Computed values

## TiW3N4 [#44], neutral native nitrogen interstitial (N_i), 32-atom supercell, referenced to the pure elements
PBEsol results
formation energy E_f: 3.95 eV

## Sc6AlSn [P4/mmm], neutral Al-on-Sn antisite, 32-atom cell, from the pure elements
BLYP results
remark: doubtful: it includes the strain energy of another functional's geometry
formation energy E_f: 0.14 eV

## Mg2CdHgTe4 [I-4], neutral Te interstitial, 32-atom cell, from the pure elements
PBEsol results
formation energy E_f: 1.46 eV

## NaBa2Ta3O9 [#164], neutral interstitial boron (B_i), 30-atom supercell, referenced to the pure elements
HSE06 results
remark: doubtful: it includes the strain energy of another functional's geometry
formation energy E_f: 3.64 eV

## InGaAlSb3 [#8], neutral antimony vacancy defect (Vac_Sb) (next to 1 Al, 1 Ga and 2 In), 36-atom supercell, referenced to the pure elements
PET-OMAD-S (machine-learned potential) results
formation energy E_f: 2.28 eV

## Mg3Y3Cu2Ga [#157], neutral copper vacancy defect (Vac_Cu), 27-atom supercell, referenced to the pure elements
HSE06 results
remark: doubtful: it includes the strain energy of another functional's geometry
formation energy E_f: 1.16 eV

## Mo3Ge4Si2 [#12], neutral molybdenum vacancy defect (Vac_Mo) (next to 5 Ge and 5 Si), 27-atom supercell, referenced to the pure elements
PBEsol results
formation energy E_f: 3.11 eV

## MgIn8Bi6 [#148], neutral indium vacancy defect (Vac_In) (11-fold site), 30-atom supercell, referenced to the pure elements
r2SCAN results
formation energy E_f: 0.01 eV

## RbH4VO2F4 [#15], neutral fluorine vacancy defect (Va_F) (site 2 of 2), 24-atom supercell, referenced to the pure elements
HSE06 results
remark: doubtful: it includes the strain energy of another functional's geometry
formation energy E_f: 5.17 eV

## ordered Ga0.5Al0.5P0.75As0.25 [#6], neutral phosphorus vacancy defect (Vac_P) (site 3 of 3), 32-atom supercell, referenced to the pure elements
r2SCAN+D3(BJ)-ATM results
formation energy E_f: 4.33 eV

## ZrMoS2Te2 [P3m1], neutral S vacancy (next to 3 Zr), 24-atom cell, from the pure elements
HSE06 results
remark: doubtful: it includes the strain energy of another functional's geometry
formation energy E_f: 3.06 eV

## SrGeN2 [#122], neutral germanium vacancy defect (Vac_Ge), 32-atom supercell, referenced to the pure elements
PBEsol results
formation energy E_f: 8.33 eV

## ordered SnS1.25Te0.75 [#6], neutral antisite sulfur on the tellurium sublattice (S_Te) (site 2 of 3), 24-atom supercell, referenced to the pure elements
rVV10 results
formation energy E_f: -0.71 eV

## SrRh2B2N [#139], neutral antisite boron on the nitrogen sublattice (B_N), 30-atom supercell, referenced to the pure elements
PET-OMAD-S (machine-learned potential) results
formation energy E_f: 3.55 eV

## MgLa2Pd3As4 [#115], neutral lanthanum vacancy defect (Vac_La), 40-atom supercell, referenced to the pure elements
r2SCAN results
formation energy E_f: 3.87 eV

## NbW3Al2N6 [#1], neutral nitrogen vacancy defect (Vac_N) (site 4 of 4), 36-atom supercell, referenced to the pure elements
r2SCAN results
formation energy E_f: 1.99 eV

## Mn2Ni9Sb [#123], neutral nickel vacancy defect (Vac_Ni) (site 3 of 4), 48-atom supercell, referenced to the pure elements
r2SCAN results
remark: doubtful: it includes the strain energy of another functional's geometry
formation energy E_f: 2.04 eV

## Ta5GaSi2 [#140], neutral tantalum vacancy defect (Vac_Ta) (4-fold site), 32-atom supercell, referenced to the pure elements
r2SCAN+SOC results
formation energy E_f: 3.78 eV

## BiSbTe [#62], neutral antisite bismuth on the tellurium sublattice (Bi_Te), 24-atom supercell, referenced to the pure elements
PBEsol results
formation energy E_f: 0.62 eV

## ordered W0.5Mo0.5CuAl4 [#149], neutral copper vacancy defect (Vac_Cu) (next to 9 Al and 3 Mo), 36-atom supercell, referenced to the pure elements
r2SCAN results
formation energy E_f: 1.23 eV

## La2Au3Cu [#25], neutral copper vacancy defect (Vac_Cu), 24-atom supercell, referenced to the pure elements
PBEsol results
formation energy E_f: 0.54 eV

## CuMnBr6 [#12], neutral native bromine interstitial (Br_i), 24-atom supercell, referenced to the pure elements
PET-OMat-S (machine-learned potential) results
remark: doubtful: it includes the strain energy of another functional's geometry
formation energy E_f: 0.81 eV

## ordered In0.25Al0.75P0.5As0.5 [#156], neutral arsenic vacancy defect (Vac_As) (next to 4 Al), 32-atom supercell, referenced to the pure elements
PBEsol results
formation energy E_f: 3.79 eV

## NbV2 [#227], neutral antisite niobium on the vanadium sublattice (Nb_V), 24-atom supercell, Nb-rich conditions
rev-vdW-DF2 results
remark: doubtful: it includes the strain energy of another functional's geometry
formation energy E_f: 0.36 eV